Simulation summary

1. ordered Sb2S1.5Se0.5Te (space group Cm, #8), Si_Sb (next to 6 Te), 1-in-12 replacement: optB86b-vdW (remark: doubtful: it includes the strain energy of another functional's geometry) substitution energy E_sub 0.58 eV
2. Ba6Ni5O15 (space group R32, #155), Pd_Ni (site 2 of 3), 1-in-5 replacement: DFT-HSE06 (remark: doubtful: it includes the strain energy of another functional's geometry) substitution energy E_sub 1.10 eV